With HSE06, we obtain for a 2D form of Ag₂WSe₄ an E_vac − E_VBM of 5.68 eV.

Calculations on a (110) slab of Si₂GeSn (space group Fmm2, no. 42) (13.0 Å slab, dangling bonds saturated with H) with PBEsol yield an E_vac − E_VBM of 4.43 eV.